{"formula": "Bi4BaRb3O12", "sg": "#123", "case": "element: O", "xc": "r2SCAN meta-GGA", "average screening contribution to the O 1s shift [eV]": 0.51}